Computed values

PBE0-D3(BJ)//ωB97X-D3(BJ) gives the gas-phase dissociative electron attachment e⁻ + Mo(NtBu)Br2 → MoBr2⁻ + NtBu (remark: not checked against measurements) a thermochemical threshold at 0 K of 2.20 eV. CCSD(T)//ωB97X-D3(BJ) predicts that the gas-phase dissociative ionization e⁻ + ZrCpMe → ZrCp + CH3⁺ + 2 e⁻ (remark: not checked against measurements; a ground state's spin is unsure) has a thermochemical threshold at 0 K of 12.96 eV. PBE0-D3(BJ)//ωB97X-D3(BJ) predicts that the gas-phase dissociative electron attachment e⁻ + HfCl2(OtBu) → HfCl2⁻ + OtBu (remark: not checked against measurements) has a thermochemical threshold at 0 K of 4.07 eV. B2GP-PLYP-D3(BJ)//ωB97X-D3(BJ) gives dissociative ionization of gaseous Fe(C2H4)(CO)4 to Fe(CO)4⁺ + C2H4 + 2e⁻ by electron impact (remark: not checked against measurements; the double hybrid and the other functionals disagree; a ground state's spin is unsure) a thermochemical threshold at 0 K of 10.15 eV.